Relaxed structures from a DFT study of interstitial Si at the C core of the basal 90° Shockley partial in SiC (P63mc)

They can include metastable forms and reference structures, such as a clean host or a free molecule. Learned potentials proposed many of the starting structures, and made any amorphous part.

The defect in the dipole's cell (C448Si449), relaxed in r2SCAN with forces of up to 0.11 eV/Å left:
897
Lattice="19.5304 -20.1947 -1.4829 17.7455 20.1947 1.5496 0 0 12.3107" pbc="T T T"
C 19.083 -17.98 0.003
Si 20.889 -17.36 0.018
C 20.987 -15.469 0.021
C 15.688 -15.423 -0.001
Si 22.787 -14.856 0.03
Si 17.463 -14.804 0.011
C 17.503 -12.911 0.024
C 22.824 -12.949 0.039
Si 15.74 -12.271 0.018
Si 21.05 -12.304 0.035
C 10.433 -10.394 0.017
C 15.741 -10.392 0.027
C 21.06 -10.408 0.043
Si 13.967 -9.765 0.023
Si 19.28 -9.769 0.039
C 8.648 -7.922 0.006
C 13.946 -7.887 0.03
C 19.259 -7.873 0.048
Si 10.418 -7.313 0.018
Si 15.705 -7.254 0.04
C 10.405 -5.454 0.02
C 31.793 -5.325 0.036
Si 6.901 -4.841 -0.008
Si 12.142 -4.779 0.037
Si 28.172 -4.586 0.038
C 6.926 -2.975 -0.033
C 12.091 -2.893 0.047
C 33.698 -2.82 0.016
C 28.161 -2.61 0.004
Si 5.199 -2.322 -0.046
Si 10.33 -2.298 0.042
Si 31.936 -2.155 -0.008
C 10.204 -0.405 0.047
Si 26.402 -12.34 0.051
C 26.405 -10.42 0.054
Si 24.625 -9.769 0.054
C 24.618 -7.85 0.063
C 29.967 -7.836 0.053
Si 21.031 -7.243 0.057
Si 26.399 -7.193 0.066
C 15.659 -5.372 0.051
C 20.98 -5.351 0.072
C 26.382 -5.271 0.078
Si 17.41 -4.731 0.062
Si 22.748 -4.704 0.085
C 17.311 -2.839 0.077
C 22.638 -2.808 0.112
Si 15.522 -2.216 0.07
Si 20.816 -2.193 0.097
Si 26.229 -2.082 0.128
C 15.346 -0.329 0.081
C 20.61 -0.308 0.115
Si 13.545 0.291 0.087
Si 18.811 0.321 0.093
Si 24.063 0.368 0.183
C 25.851 -0.224 0.296
C 29.601 -0.197 1.31
Si 31.384 0.386 1.439
Si 18.232 -17.335 1.54
Si 14.834 -14.77 1.539
Si 7.766 -7.324 1.544
C 7.768 -5.467 1.532
C 4.363 -2.902 1.522
C 30.975 -2.766 1.542
Si 7.789 -2.359 1.522
Si 2.64 -2.235 1.512
Si 29.192 -2.055 1.506
C 7.801 -0.561 1.472
C 2.815 -0.339 1.49
C 34.812 -0.299 1.527
Si 4.658 0.257 1.466
C 4.961 2.14 1.484
C 31.577 2.276 1.509
Si 6.846 2.706 1.494
Si 33.35 2.883 1.531
Si 28.169 3.029 1.527
C 6.852 4.633 1.511
C 28.186 4.878 1.542
Si 29.953 5.462 1.543
C 8.653 7.205 1.548
C 12.214 9.776 1.549
Si 10.434 10.428 1.543
C 15.787 12.302 1.538
C 21.091 12.277 1.547
Si 17.567 12.918 1.54
Si 12.232 12.967 1.533
C 17.606 14.807 1.529
C 22.878 14.753 1.54
Si 19.389 15.422 1.537
Si 14.073 15.476 1.518
C 19.47 17.314 1.533
Si 17.732 17.974 1.519
C 18.328 -15.445 1.55
Si 20.114 -14.824 1.561
C 25.501 -12.974 1.585
C 14.86 -12.887 1.554
C 20.158 -12.926 1.571
Si 13.095 -12.257 1.55
Si 18.389 -12.288 1.565
Si 23.724 -12.321 1.582
C 13.09 -10.389 1.559
C 18.395 -10.4 1.574
C 23.732 -10.413 1.589
Si 11.315 -9.779 1.556
Si 16.62 -9.764 1.569
Si 21.95 -9.772 1.586
Si 27.295 -9.767 1.597
C 11.3 -7.912 1.558
C 16.596 -7.875 1.578
C 21.935 -7.867 1.595
C 27.294 -7.837 1.602
Si 13.057 -7.276 1.567
Si 18.361 -7.248 1.587
Si 23.712 -7.226 1.603
Si 29.074 -7.184 1.591
C 13.022 -5.403 1.575
C 18.309 -5.361 1.601
C 23.672 -5.325 1.619
C 29.082 -5.248 1.579
Si 9.528 -4.847 1.552
Si 14.764 -4.745 1.589
Si 20.068 -4.722 1.613
Si 25.448 -4.657 1.626
Si 30.906 -4.668 1.571
C 9.521 -2.997 1.555
C 14.677 -2.854 1.601
C 19.959 -2.828 1.632
Si 12.894 -2.245 1.599
Si 18.155 -2.205 1.62
Si 34.62 -2.194 1.555
C 12.694 -0.361 1.622
C 17.968 -0.318 1.631
Si 10.853 0.226 1.643
Si 16.162 0.31 1.626
Si 36.597 0.324 1.565
C 10.586 2.123 1.592
C 15.982 2.204 1.606
C 21.275 2.228 1.625
C 26.436 2.395 1.633
Si 12.371 2.787 1.597
Si 17.739 2.838 1.608
Si 23.007 2.879 1.632
C 12.283 4.687 1.573
C 17.647 4.728 1.592
C 22.941 4.765 1.603
Si 8.659 5.274 1.551
Si 14.061 5.339 1.579
Si 19.407 5.366 1.595
Si 24.679 5.441 1.592
C 14.016 7.244 1.565
C 19.358 7.258 1.578
C 24.657 7.312 1.575
C 29.96 7.333 1.559
Si 12.225 7.866 1.561
Si 17.576 7.878 1.572
Si 22.883 7.902 1.577
Si 28.187 7.94 1.56
C 17.555 9.767 1.558
C 22.864 9.774 1.565
Si 15.779 10.403 1.552
Si 21.092 10.394 1.561
Si 26.403 10.405 1.564
Si 22.863 12.883 1.552
C 25.359 -2.755 1.662
Si 23.502 -2.163 1.656
C 23.241 -0.283 1.707
Si 21.448 0.336 1.658
Si 26.626 0.549 1.878
Si 28.82 0.554 2.812
C 5.429 -0.373 3.031
C 32.198 -0.265 2.995
Si 7.309 0.209 2.98
Si 2.006 0.301 3.038
C 2.234 2.192 3.033
C 29.007 2.401 3.046
Si 4.068 2.791 3.038
C 4.141 4.692 3.048
C 19.091 -17.978 3.078
Si 20.898 -17.359 3.09
C 20.99 -15.466 3.1
C 15.688 -15.421 3.076
Si 22.79 -14.854 3.109
Si 17.463 -14.802 3.088
C 17.503 -12.909 3.101
C 22.826 -12.947 3.119
Si 15.74 -12.271 3.096
Si 21.051 -12.303 3.113
Si 26.4 -12.341 3.132
C 10.434 -10.395 3.093
C 15.74 -10.392 3.105
C 21.06 -10.407 3.121
C 26.404 -10.42 3.134
Si 13.967 -9.765 3.1
Si 19.28 -9.769 3.116
Si 24.625 -9.77 3.132
C 8.648 -7.929 3.085
C 13.944 -7.887 3.106
C 19.259 -7.873 3.125
C 24.618 -7.85 3.14
C 29.967 -7.837 3.131
Si 10.415 -7.316 3.095
Si 15.703 -7.254 3.116
Si 21.031 -7.243 3.135
Si 26.398 -7.194 3.143
C 10.399 -5.459 3.098
C 15.655 -5.372 3.128
C 20.98 -5.351 3.149
C 31.792 -5.325 3.114
Si 6.911 -4.846 3.072
Si 12.139 -4.793 3.115
Si 17.405 -4.73 3.139
Si 28.171 -4.587 3.115
C 6.956 -2.996 3.058
C 12.084 -2.918 3.127
C 33.696 -2.82 3.094
C 28.16 -2.611 3.082
Si 10.306 -2.357 3.118
Si 5.271 -2.265 3.054
Si 15.506 -2.216 3.147
Si 31.934 -2.154 3.071
Si 33.987 0.347 3.053
C 7.681 2.093 3.052
C 13.291 2.174 3.141
C 18.643 2.214 3.149
C 34.19 2.238 3.071
Si 9.567 2.663 3.107
Si 15.061 2.818 3.139
Si 30.763 2.951 3.054
C 9.55 4.61 3.097
C 14.969 4.711 3.122
C 20.303 4.739 3.137
C 25.559 4.841 3.132
C 30.814 4.825 3.079
Si 5.951 5.299 3.055
Si 11.346 5.288 3.106
Si 16.74 5.353 3.126
Si 22.053 5.386 3.137
Si 27.311 5.479 3.091
C 11.327 7.214 3.096
C 16.691 7.251 3.112
C 22.013 7.272 3.119
C 27.305 7.341 3.098
Si 9.545 7.853 3.088
Si 14.903 7.871 3.105
Si 20.235 7.884 3.115
Si 25.531 7.928 3.11
C 9.543 9.775 3.082
C 14.888 9.769 3.092
C 20.213 9.765 3.101
C 25.519 9.79 3.104
Si 13.109 10.412 3.086
Si 18.441 10.398 3.095
Si 23.744 10.396 3.103
C 13.117 12.322 3.074
C 18.446 12.291 3.081
C 23.739 12.268 3.092
Si 14.907 12.936 3.074
Si 20.221 12.905 3.085
C 14.948 14.831 3.061
C 20.256 14.789 3.075
Si 22.034 15.402 3.08
Si 16.743 15.45 3.067
C 16.839 17.347 3.058
C 26.382 -5.271 3.155
Si 22.748 -4.704 3.162
C 17.301 -2.837 3.154
C 22.639 -2.809 3.189
Si 20.817 -2.193 3.173
Si 26.229 -2.082 3.205
C 10.135 -0.528 3.176
C 15.305 -0.33 3.164
C 20.613 -0.308 3.19
Si 13.472 0.278 3.18
Si 18.816 0.321 3.166
C 23.883 2.26 3.178
Si 20.388 2.852 3.157
Si 25.58 2.978 3.169
Si 24.064 0.368 3.261
C 25.853 -0.224 3.374
C 29.596 -0.197 4.387
C 7.926 -0.532 4.474
Si 31.379 0.388 4.515
Si 18.231 -17.335 4.611
C 18.328 -15.445 4.626
Si 14.834 -14.77 4.617
Si 20.114 -14.823 4.637
C 14.86 -12.887 4.632
C 20.157 -12.926 4.649
Si 13.096 -12.258 4.628
Si 18.388 -12.288 4.643
C 13.09 -10.39 4.637
Si 11.315 -9.782 4.633
Si 16.619 -9.764 4.646
C 11.3 -7.917 4.635
Si 7.767 -7.33 4.624
Si 13.057 -7.281 4.645
C 7.771 -5.476 4.616
Si 9.531 -4.866 4.643
Si 30.905 -4.668 4.648
C 4.385 -2.888 4.599
C 30.972 -2.766 4.619
Si 7.828 -2.357 4.575
Si 2.659 -2.23 4.589
Si 34.626 -2.193 4.627
Si 29.19 -2.055 4.584
C 2.841 -0.335 4.584
C 34.831 -0.297 4.592
Si 4.66 0.269 4.59
Si 36.63 0.325 4.62
C 4.929 2.16 4.589
C 31.576 2.278 4.586
Si 6.783 2.754 4.583
Si 33.348 2.886 4.607
Si 28.169 3.029 4.605
C 6.833 4.66 4.604
C 12.264 4.666 4.65
C 28.186 4.878 4.62
Si 8.647 5.27 4.627
Si 29.953 5.462 4.621
C 8.651 7.203 4.626
C 14.009 7.237 4.643
C 29.96 7.333 4.637
Si 12.219 7.858 4.634
Si 17.576 7.878 4.648
Si 28.188 7.94 4.637
C 12.212 9.771 4.624
C 17.556 9.768 4.635
C 22.864 9.773 4.643
Si 10.433 10.427 4.62
Si 15.78 10.403 4.628
Si 21.093 10.395 4.638
Si 26.403 10.402 4.642
C 15.79 12.304 4.615
C 21.093 12.278 4.626
Si 17.572 12.922 4.617
Si 22.864 12.886 4.629
Si 12.232 12.967 4.61
C 17.615 14.812 4.606
C 22.885 14.756 4.62
Si 19.402 15.437 4.612
Si 14.072 15.476 4.596
C 19.498 17.332 4.603
Si 17.758 17.982 4.59
C 17.94 19.879 4.573
C 25.502 -12.975 4.673
Si 23.724 -12.321 4.663
C 18.395 -10.4 4.652
C 23.732 -10.413 4.668
Si 21.95 -9.772 4.664
Si 27.295 -9.767 4.675
C 16.595 -7.875 4.654
C 21.935 -7.867 4.673
C 27.294 -7.837 4.68
Si 18.361 -7.248 4.664
Si 23.712 -7.226 4.681
Si 29.073 -7.183 4.668
C 13.022 -5.41 4.654
C 18.309 -5.361 4.676
C 23.672 -5.325 4.696
C 29.081 -5.248 4.657
Si 14.76 -4.745 4.666
Si 20.068 -4.722 4.689
Si 25.448 -4.657 4.704
C 9.539 -3.02 4.667
C 14.667 -2.854 4.68
C 19.96 -2.829 4.707
C 25.359 -2.755 4.74
Si 12.875 -2.247 4.678
Si 18.156 -2.205 4.692
Si 23.502 -2.164 4.733
C 12.603 -0.369 4.731
C 17.975 -0.318 4.698
Si 16.173 0.31 4.685
Si 21.449 0.336 4.735
C 10.526 2.083 4.667
C 15.988 2.204 4.674
C 21.276 2.228 4.702
C 26.436 2.395 4.711
Si 12.335 2.759 4.666
Si 17.742 2.839 4.681
Si 23.008 2.879 4.71
C 17.648 4.728 4.667
C 22.942 4.765 4.68
Si 14.049 5.328 4.654
Si 19.407 5.367 4.671
Si 24.68 5.441 4.67
C 19.358 7.258 4.655
C 24.657 7.312 4.653
Si 22.883 7.901 4.655
C 23.242 -0.283 4.784
Si 10.645 0.176 4.776
Si 26.626 0.549 4.957
Si 28.819 0.555 5.892
Si 7.364 0.222 6.027
Si 6.919 -4.842 6.148
C 6.977 -2.979 6.13
Si 5.287 -2.267 6.134
Si 31.934 -2.154 6.144
C 32.198 -0.265 6.065
Si 1.995 0.305 6.107
Si 33.987 0.348 6.116
C 7.688 2.102 6.115
C 2.231 2.195 6.119
C 34.19 2.238 6.144
C 29.007 2.401 6.124
Si 4.063 2.798 6.13
Si 30.763 2.951 6.131
C 4.139 4.695 6.139
C 13.118 12.322 6.15
C 14.95 14.832 6.137
Si 16.747 15.454 6.14
C 16.846 17.351 6.126
C 19.081 -17.978 6.152
Si 20.886 -17.357 6.163
C 20.985 -15.466 6.18
C 15.688 -15.423 6.154
Si 22.785 -14.854 6.191
Si 17.462 -14.804 6.166
C 17.503 -12.911 6.179
C 22.824 -12.948 6.201
Si 15.74 -12.272 6.173
Si 21.049 -12.303 6.192
Si 26.401 -12.339 6.213
C 10.435 -10.396 6.172
C 15.74 -10.393 6.183
C 21.06 -10.408 6.199
C 26.405 -10.419 6.214
Si 13.967 -9.767 6.178
Si 19.28 -9.769 6.194
Si 24.625 -9.769 6.21
C 8.649 -7.931 6.166
C 13.945 -7.888 6.185
C 19.259 -7.873 6.202
C 24.618 -7.85 6.218
C 29.967 -7.836 6.208
Si 10.418 -7.325 6.175
Si 15.704 -7.255 6.193
Si 21.031 -7.243 6.212
Si 26.398 -7.193 6.221
C 10.406 -5.473 6.184
C 15.657 -5.373 6.203
C 20.98 -5.351 6.226
C 26.381 -5.271 6.233
C 31.792 -5.325 6.19
Si 12.145 -4.802 6.197
Si 17.408 -4.731 6.215
Si 22.748 -4.704 6.239
Si 28.171 -4.586 6.193
C 12.098 -2.923 6.218
C 17.309 -2.839 6.227
C 33.695 -2.82 6.165
C 28.16 -2.61 6.16
Si 10.33 -2.391 6.235
Si 15.518 -2.217 6.215
Si 20.818 -2.193 6.25
C 5.509 -0.373 6.153
C 15.341 -0.331 6.216
Si 13.532 0.284 6.205
Si 18.817 0.321 6.239
C 13.308 2.178 6.196
C 18.643 2.214 6.224
Si 9.581 2.684 6.179
Si 15.072 2.824 6.204
Si 20.388 2.852 6.234
Si 25.58 2.978 6.247
C 9.553 4.619 6.176
C 14.974 4.715 6.195
C 20.303 4.739 6.214
C 25.559 4.841 6.21
C 30.814 4.824 6.156
Si 5.95 5.297 6.15
Si 11.35 5.294 6.182
Si 16.743 5.356 6.2
Si 22.053 5.386 6.214
Si 27.311 5.479 6.169
C 11.328 7.216 6.175
C 16.692 7.253 6.187
C 22.013 7.272 6.196
C 27.306 7.341 6.175
Si 9.545 7.853 6.164
Si 14.904 7.873 6.178
Si 20.236 7.884 6.192
Si 25.531 7.927 6.188
C 9.543 9.776 6.159
C 14.888 9.77 6.167
C 20.213 9.766 6.178
C 25.519 9.788 6.183
Si 13.109 10.412 6.16
Si 18.442 10.399 6.171
Si 23.744 10.395 6.18
C 18.449 12.293 6.158
C 23.74 12.267 6.17
Si 14.908 12.937 6.15
Si 20.225 12.91 6.161
C 20.264 14.797 6.151
Si 22.044 15.414 6.155
C 22.639 -2.809 6.266
Si 26.228 -2.082 6.283
C 20.613 -0.308 6.266
Si 24.063 0.368 6.339
C 23.882 2.26 6.256
C 9.955 -0.563 6.472
C 25.851 -0.224 6.452
C 8.419 -0.544 7.3
C 29.6 -0.197 7.465
Si 7.882 -2.362 7.624
C 2.824 -0.338 7.647
Si 31.384 0.387 7.591
C 17.935 19.879 7.643
Si 18.228 -17.339 7.691
C 18.326 -15.448 7.705
Si 14.834 -14.771 7.694
Si 20.11 -14.825 7.717
C 14.86 -12.888 7.71
C 20.155 -12.927 7.728
Si 13.096 -12.259 7.706
Si 18.387 -12.289 7.721
Si 23.724 -12.324 7.741
C 13.091 -10.391 7.715
C 18.395 -10.401 7.73
C 23.734 -10.415 7.746
Si 11.317 -9.783 7.713
Si 16.619 -9.764 7.724
Si 21.95 -9.773 7.741
C 11.303 -7.917 7.717
C 16.596 -7.875 7.732
Si 7.766 -7.329 7.702
Si 13.059 -7.28 7.726
Si 18.361 -7.249 7.742
Si 29.074 -7.182 7.746
C 7.773 -5.472 7.694
C 13.029 -5.408 7.736
C 29.082 -5.247 7.734
Si 9.542 -4.887 7.733
Si 14.771 -4.749 7.744
Si 30.907 -4.668 7.726
C 4.365 -2.9 7.657
C 30.974 -2.765 7.696
Si 12.922 -2.254 7.747
Si 2.641 -2.236 7.654
Si 34.618 -2.194 7.698
Si 29.191 -2.055 7.661
C 34.81 -0.299 7.659
Si 4.661 0.269 7.684
Si 36.594 0.326 7.675
C 4.959 2.146 7.682
C 10.615 2.118 7.711
C 15.99 2.205 7.747
C 31.577 2.276 7.664
Si 6.845 2.704 7.678
Si 12.391 2.799 7.726
Si 33.349 2.883 7.684
Si 28.169 3.029 7.683
C 6.853 4.629 7.697
C 12.29 4.693 7.723
C 17.649 4.729 7.743
C 28.186 4.878 7.698
Si 8.658 5.278 7.706
Si 14.067 5.344 7.728
Si 19.408 5.367 7.748
Si 24.679 5.441 7.748
Si 29.953 5.462 7.699
C 8.652 7.207 7.704
C 14.018 7.247 7.719
C 19.359 7.259 7.732
C 24.657 7.311 7.731
C 29.96 7.332 7.715
Si 12.226 7.867 7.709
Si 17.578 7.88 7.724
Si 22.883 7.901 7.733
Si 28.188 7.939 7.716
C 12.214 9.776 7.7
C 17.556 9.769 7.711
C 22.864 9.772 7.721
Si 10.434 10.429 7.696
Si 15.78 10.404 7.704
Si 21.093 10.396 7.715
Si 26.403 10.4 7.721
C 15.79 12.304 7.691
C 21.095 12.28 7.702
Si 17.572 12.922 7.694
Si 22.867 12.888 7.705
Si 12.232 12.967 7.686
C 17.615 14.812 7.681
C 22.891 14.76 7.696
Si 19.401 15.436 7.684
Si 14.072 15.476 7.671
C 19.495 17.331 7.67
Si 17.755 17.982 7.66
C 25.503 -12.986 7.751
Si 27.296 -9.764 7.753
C 21.935 -7.868 7.75
C 27.294 -7.835 7.757
Si 23.712 -7.225 7.759
C 18.31 -5.362 7.753
C 23.672 -5.325 7.774
Si 20.069 -4.723 7.766
Si 25.448 -4.657 7.782
C 9.559 -3.059 7.766
C 14.694 -2.86 7.756
C 19.962 -2.829 7.784
C 25.359 -2.755 7.818
Si 18.16 -2.206 7.769
Si 23.501 -2.164 7.811
C 12.77 -0.365 7.752
C 17.979 -0.319 7.774
Si 10.991 0.222 7.78
Si 16.181 0.311 7.757
Si 21.447 0.336 7.813
C 21.274 2.228 7.78
C 26.436 2.395 7.789
Si 17.744 2.84 7.757
Si 23.007 2.879 7.788
C 22.941 4.765 7.758
C 23.24 -0.283 7.862
Si 26.626 0.548 8.034
Si 28.821 0.554 8.969
C 32.199 -0.266 9.146
Si 8.531 0.189 9.062
Si 1.888 0.298 9.131
C 19.081 -17.985 9.232
Si 20.882 -17.363 9.245
C 15.688 -15.424 9.232
Si 17.462 -14.805 9.244
C 8.651 -7.927 9.244
Si 6.912 -4.82 9.212
C 6.952 -2.918 9.181
C 33.697 -2.82 9.244
C 28.161 -2.61 9.237
Si 5.199 -2.318 9.218
Si 31.935 -2.155 9.223
Si 33.989 0.345 9.198
C 7.901 2.05 9.179
C 2.219 2.182 9.191
C 34.189 2.235 9.223
C 29.008 2.4 9.202
Si 4.063 2.791 9.188
Si 9.708 2.761 9.249
Si 30.764 2.95 9.209
C 4.139 4.685 9.218
C 9.597 4.659 9.248
C 30.814 4.823 9.234
Si 5.955 5.282 9.223
Si 27.311 5.479 9.246
Si 9.549 7.857 9.241
C 9.544 9.778 9.237
C 14.89 9.774 9.244
Si 13.11 10.415 9.238
Si 18.441 10.398 9.249
C 13.118 12.324 9.227
C 18.447 12.291 9.236
C 23.74 12.267 9.247
Si 14.907 12.937 9.227
Si 20.223 12.906 9.237
C 14.947 14.831 9.213
C 20.258 14.79 9.225
Si 22.035 15.404 9.225
Si 16.742 15.45 9.214
C 16.836 17.346 9.194
C 20.984 -15.471 9.255
Si 22.782 -14.856 9.266
C 17.502 -12.912 9.257
C 22.822 -12.95 9.275
Si 15.74 -12.272 9.251
Si 21.048 -12.304 9.269
Si 26.402 -12.339 9.287
C 10.435 -10.395 9.251
C 15.741 -10.393 9.261
C 21.06 -10.408 9.277
C 26.406 -10.419 9.289
Si 13.968 -9.766 9.257
Si 19.28 -9.769 9.272
Si 24.626 -9.769 9.287
C 13.947 -7.887 9.265
C 19.259 -7.873 9.28
C 24.618 -7.85 9.296
C 29.967 -7.835 9.286
Si 10.423 -7.324 9.259
Si 15.706 -7.256 9.272
Si 21.031 -7.244 9.29
Si 26.399 -7.193 9.299
C 10.415 -5.47 9.27
C 15.661 -5.374 9.283
C 20.98 -5.351 9.304
C 26.382 -5.27 9.311
C 31.793 -5.325 9.268
Si 12.149 -4.788 9.274
Si 17.412 -4.732 9.294
Si 22.748 -4.704 9.317
Si 28.172 -4.586 9.271
C 12.111 -2.902 9.288
C 17.316 -2.84 9.307
C 22.639 -2.809 9.344
Si 10.357 -2.314 9.278
Si 15.53 -2.218 9.297
Si 20.817 -2.194 9.328
C 5.203 -0.432 9.318
C 10.273 -0.413 9.319
C 15.363 -0.33 9.3
C 20.611 -0.308 9.345
Si 13.575 0.293 9.295
Si 18.815 0.321 9.32
C 13.324 2.188 9.275
C 18.64 2.214 9.303
C 23.882 2.26 9.334
Si 15.085 2.83 9.283
Si 20.386 2.852 9.312
Si 25.58 2.977 9.325
C 14.982 4.722 9.273
C 20.302 4.739 9.292
C 25.559 4.84 9.288
Si 11.383 5.324 9.259
Si 16.749 5.359 9.278
Si 22.052 5.386 9.293
C 11.34 7.234 9.252
C 16.696 7.255 9.265
C 22.013 7.272 9.274
C 27.305 7.341 9.253
Si 14.909 7.878 9.256
Si 20.236 7.885 9.27
Si 25.531 7.927 9.267
C 20.213 9.767 9.256
C 25.519 9.788 9.262
Si 23.744 10.395 9.258
Si 26.228 -2.082 9.361
Si 24.062 0.368 9.416
C 25.851 -0.224 9.529
C 29.601 -0.197 10.543
C 4.313 -2.944 10.741
Si 2.576 -2.289 10.737
Si 29.192 -2.055 10.739
C 7.915 -0.542 10.672
C 2.518 -0.393 10.722
C 34.815 -0.3 10.747
Si 6.288 -0.026 10.715
Si 4.148 0.264 10.731
Si 31.385 0.386 10.671
C 4.922 2.07 10.736
C 31.577 2.276 10.742
Si 6.965 2.674 10.743
Si 14.072 15.476 10.749
C 19.469 17.314 10.733
Si 17.732 17.974 10.729
C 17.867 19.873 10.693
Si 18.229 -17.34 10.772
C 18.327 -15.449 10.783
Si 14.834 -14.771 10.772
Si 20.111 -14.826 10.794
C 25.504 -12.986 10.817
C 14.86 -12.888 10.787
C 20.156 -12.927 10.804
Si 13.096 -12.258 10.784
Si 18.388 -12.289 10.799
Si 23.725 -12.325 10.814
C 13.092 -10.391 10.793
C 18.395 -10.401 10.807
C 23.734 -10.415 10.822
Si 11.317 -9.782 10.792
Si 16.62 -9.764 10.802
Si 21.951 -9.773 10.819
Si 27.296 -9.765 10.83
C 11.305 -7.918 10.796
C 16.597 -7.875 10.811
C 21.935 -7.868 10.828
C 27.294 -7.835 10.835
Si 7.768 -7.315 10.774
Si 13.06 -7.276 10.803
Si 18.362 -7.249 10.82
Si 23.712 -7.225 10.836
Si 29.074 -7.183 10.824
C 7.771 -5.447 10.762
C 13.028 -5.401 10.813
C 18.311 -5.362 10.833
C 29.082 -5.247 10.812
Si 9.539 -4.844 10.794
Si 14.771 -4.746 10.823
Si 20.07 -4.722 10.845
Si 30.907 -4.668 10.804
C 9.543 -2.978 10.803
C 14.695 -2.856 10.835
C 30.975 -2.766 10.774
Si 7.812 -2.404 10.751
Si 12.924 -2.242 10.83
Si 34.619 -2.195 10.782
C 12.777 -0.353 10.84
Si 10.999 0.26 10.847
Si 16.181 0.312 10.849
Si 36.601 0.319 10.774
C 10.645 2.154 10.804
C 15.988 2.206 10.833
Si 12.413 2.812 10.815
Si 17.743 2.84 10.839
Si 33.349 2.882 10.763
Si 28.169 3.029 10.761
C 6.865 4.598 10.756
C 12.303 4.705 10.803
C 17.649 4.729 10.823
C 22.941 4.765 10.836
C 28.186 4.878 10.776
Si 8.678 5.28 10.783
Si 14.076 5.351 10.809
Si 19.408 5.367 10.827
Si 24.679 5.441 10.825
Si 29.953 5.462 10.777
C 8.653 7.206 10.78
C 14.023 7.252 10.797
C 19.359 7.259 10.81
C 24.657 7.312 10.809
C 29.96 7.332 10.792
Si 12.232 7.874 10.79
Si 17.578 7.88 10.803
Si 22.883 7.902 10.811
Si 28.188 7.939 10.794
C 12.216 9.781 10.779
C 17.555 9.768 10.789
C 22.864 9.774 10.799
Si 10.435 10.43 10.775
Si 15.779 10.404 10.783
Si 21.093 10.396 10.793
Si 26.403 10.402 10.8
C 15.787 12.303 10.769
C 21.094 12.281 10.781
Si 17.567 12.918 10.771
Si 22.868 12.889 10.781
Si 12.232 12.967 10.765
C 17.606 14.807 10.758
C 22.888 14.766 10.77
Si 19.389 15.422 10.756
C 23.672 -5.325 10.852
Si 25.448 -4.657 10.86
C 19.962 -2.829 10.864
C 25.358 -2.755 10.896
Si 18.16 -2.205 10.851
Si 23.501 -2.164 10.889
C 17.978 -0.319 10.859
C 23.239 -0.283 10.94
Si 21.445 0.335 10.892
C 21.273 2.228 10.858
C 26.436 2.395 10.866
Si 23.006 2.879 10.866
Si 26.626 0.548 11.111
Si 28.821 0.554 12.047
C 5.197 -0.436 12.127
C 32.201 -0.266 12.226
Si 8.43 0.199 12.327
Si 1.886 0.296 12.316
Si 33.991 0.345 12.283
C 7.899 2.079 12.292
C 2.22 2.181 12.266
C 34.19 2.235 12.303
C 29.008 2.4 12.279
Si 4.065 2.787 12.289
Si 9.697 2.765 12.336
Si 30.764 2.95 12.287
C 4.141 4.683 12.279
C 9.597 4.664 12.328
C 30.814 4.824 12.312
Si 5.956 5.281 12.294
Si 11.382 5.324 12.339
Si 27.31 5.479 12.324
C 11.34 7.234 12.328
C 16.695 7.254 12.344
C 27.305 7.341 12.331
Si 9.549 7.856 12.322
Si 14.908 7.877 12.338
Si 20.235 7.884 12.348
Si 25.531 7.928 12.344
C 9.544 9.777 12.314
C 14.889 9.772 12.325
C 20.212 9.766 12.334
C 25.519 9.79 12.339
Si 13.11 10.414 12.319
Si 18.439 10.396 12.328
Si 23.745 10.398 12.335
C 13.117 12.323 12.307
C 18.441 12.287 12.314
C 23.741 12.274 12.324
Si 14.907 12.936 12.306
Si 20.215 12.899 12.317
C 14.947 14.831 12.293
C 20.241 14.78 12.305
Si 16.743 15.45 12.295
Si 22.015 15.379 12.307
C 16.839 17.348 12.28
C 13.314 2.186 12.371
C 18.639 2.214 12.384
C 23.882 2.26 12.411
Si 15.078 2.828 12.372
Si 20.385 2.852 12.392
Si 25.58 2.978 12.402
C 14.979 4.72 12.355
C 20.302 4.739 12.371
C 25.559 4.84 12.365
Si 16.747 5.358 12.359
Si 22.052 5.386 12.371
C 22.012 7.272 12.352
C 17.865 19.872 13.826
